bare (0001) face of ruthenium, dimethylbis(methylcyclopentadienyl)hafnium adsorbed on a full inhibitor layer of butanethiol (bound by BuSH → C4H9S* + ½ H2; 5.7 per nm²), less one molecule per cell,, 1.57 nm² cell / transition-state theory on r²SCAN+rVV10 (remark: not checked against measurements; with estimated vibrations) / Arrhenius activation energy of molecular desorption at 250 °C 0.59 eV / log10(ν_des / s⁻¹) for desorption of the intact molecule at 250 °C 18.4 / log10 of the rate coefficient for molecular desorption in s⁻¹ at 150 °C 11.4 / log10 of the rate coefficient for molecular desorption in s⁻¹ at 250 °C 12.7
clean TiN(100), MoO2Cl2 adsorbed on a full inhibitor layer of 1,3-diisopropylimidazol-2-ylidene (bound by IiPr → C9H15N2* + ½ H2; 1.7 per nm²), 1.78 nm² cell / transition-state theory on r²SCAN+rVV10 (remark: not checked against measurements; its electronic state is in doubt; with estimated vibrations) / Arrhenius activation energy of molecular desorption at 400 °C 3.93 eV / log10(ν_des / s⁻¹) for desorption of the intact molecule at 400 °C 19.1 / log10 of the rate coefficient for molecular desorption in s⁻¹ at 250 °C -18.8 / log10 of the rate coefficient for molecular desorption in s⁻¹ at 400 °C -10.3 / log10 of the rate coefficient for molecular desorption in s⁻¹ at 550 °C -5.0
a-SiO2 slab with 4.1 surface OH per nm², MoCl5 adsorbed on a full inhibitor layer of octylphosphonic acid (bound by OctPO3H2 + OH* → PC8H18O3* + H2O; 4.1 per nm²), less one molecule per cell,, 1.45 nm² cell / transition-state theory on HSE06-D3(BJ)//r²SCAN+rVV10 (remark: not checked against measurements; one patch of a glass that a learned potential made; the reference layer relaxed to a lower form; the slab has a lower form; with estimated vibrations) / Arrhenius activation energy of molecular desorption at 400 °C 0.73 eV / log10 of the rate coefficient for molecular desorption in s⁻¹ at 250 °C 9.5 / log10 of the rate coefficient for molecular desorption in s⁻¹ at 400 °C 11.1 / log10 of the rate coefficient for molecular desorption in s⁻¹ at 550 °C 12.1
a-HfO2 slab with 6.7 surface OH per nm², tetraisopropoxohafnium adsorbed on a full inhibitor layer of (dimethylamino)trimethylsilane (bound by SiMe3(NMe2) + H* → SiC3H9* + C2H7N; 2.5 per nm²), less one molecule per cell,, 1.19 nm² cell / transition-state theory on rev-vdW-DF2//r²SCAN+rVV10 (remark: not checked against measurements; one patch of a glass that a learned potential made; with estimated vibrations) / Arrhenius activation energy of molecular desorption at 250 °C 0.93 eV / log10 of the rate coefficient for molecular desorption in s⁻¹ at 150 °C 8.7 / log10 of the rate coefficient for molecular desorption in s⁻¹ at 250 °C 10.9 / log10 of the rate coefficient for molecular desorption in s⁻¹ at 350 °C 12.3
bare (110) face of tungsten, tetrakis(ethylmethylamido)hafnium adsorbed on a full inhibitor layer of aniline (bound by aniline → C6H6N* + ½ H2; 2.7 per nm²), 1.48 nm² cell / transition-state theory on r²SCAN+rVV10 (remark: not checked against measurements; with estimated vibrations) / Arrhenius activation energy of molecular desorption at 250 °C 0.92 eV / log10(ν_des / s⁻¹) for desorption of the intact molecule at 250 °C 20.4 / log10 of the rate coefficient for molecular desorption in s⁻¹ at 150 °C 9.4 / log10 of the rate coefficient for molecular desorption in s⁻¹ at 250 °C 11.6 / log10 of the rate coefficient for molecular desorption in s⁻¹ at 350 °C 13.0
bare Cu(111), H2O adsorbed on a full inhibitor layer of butanoic acid (bound by nPrCOOH → C4H7O2* + ½ H2; 6.1 per nm²), 1.48 nm² cell / transition-state theory on optB88-vdW//r²SCAN+rVV10 (remark: r2SCAN+rVV10 missed its lab check on layers' densities and losses; includes a rearrangement of the surface; may be too slow, as its settled product isn't used) / Arrhenius activation energy of molecular desorption at 250 °C 0.58 eV / log10 of the rate coefficient for molecular desorption in s⁻¹ at 150 °C 10.1 / log10 of the rate coefficient for molecular desorption in s⁻¹ at 250 °C 11.4 / log10 of the rate coefficient for molecular desorption in s⁻¹ at 350 °C 12.3 / log10 of the rate coefficient for molecular desorption in s⁻¹ at 450 °C 13.0
bare cubic-phase TaN(100) with a distortion, ethanol adsorbed, 1.54 nm² cell / transition-state theory on rev-vdW-DF2//r²SCAN+rVV10 (remark: not checked against measurements; a structure isn't fully relaxed; its electronic state is in doubt; the ideal slab's distortion is peculiar to this cell) / Arrhenius activation energy of molecular desorption at 250 °C 0.99 eV / log10 of the rate coefficient for molecular desorption in s⁻¹ at 150 °C 5.1 / log10 of the rate coefficient for molecular desorption in s⁻¹ at 250 °C 7.4 / log10 of the rate coefficient for molecular desorption in s⁻¹ at 350 °C 8.9 / log10 of the rate coefficient for molecular desorption in s⁻¹ at 450 °C 10.0
bare Mo(110), MoO2Cl2 adsorbed on a full inhibitor layer of pinacolborane (bound by HBpin → BC6H12O2* + ½ H2; 2.6 per nm²), 1.54 nm² cell / transition-state theory on rev-vdW-DF2//r²SCAN+rVV10 (remark: not checked against measurements; its electronic state is in doubt; the adsorbed precursor is ionized, so this holds only at about one per cell; with estimated vibrations) / Arrhenius activation energy of molecular desorption at 400 °C 0.77 eV / log10 of the rate coefficient for molecular desorption in s⁻¹ at 250 °C 9.0 / log10 of the rate coefficient for molecular desorption in s⁻¹ at 400 °C 10.7 / log10 of the rate coefficient for molecular desorption in s⁻¹ at 550 °C 11.7